At the harmonic transition-state theory on rev-vdW-DF2 level, the splitting of cyclo[CH(SiCl2)CHCHCHCH] into cyclo[CH(SiCl)CHCHCHCH] and atomic chlorine on silicon-terminated PtSi(011) (all species adsorbed, axes b < a < c) (remark: this method missed its lab check on barriers) shows a decadic logarithm of the forward rate coefficient in s⁻¹ at 200 °C of 8.1, a decadic logarithm of the forward rate coefficient in s⁻¹ at 300 °C of 9.0, a decadic logarithm of the forward rate coefficient in s⁻¹ at 400 °C of 9.6 and a common logarithm of the rate constant of the back reaction in s⁻¹ per site, at 300 °C and unit coverages of 6.7.
According to harmonic transition-state theory on RPBE//rev-vdW-DF2, the reaction Ru(EtCp)2* → Ru(EtCp)* + (EtCp)* on Ru(0001) precovered with 5.0 H per nm² (simulation cell of 1.59 nm² in the surface plane) (remark: the search may have missed a lower arrangement of the layer; a lower path, on which other bonds change too, may exist; the path may rise further; only an estimate, as no saddle converged; may be too fast, as any rise to the separated fragments isn't counted; the reactant is unbound in this method, so this means little) has a decadic logarithm of the forward rate coefficient in s⁻¹ at 200 °C of -7.3, a decadic logarithm of the forward rate coefficient in s⁻¹ at 300 °C of -3.6 and a decadic logarithm of the forward rate coefficient in s⁻¹ at 400 °C of -1.1.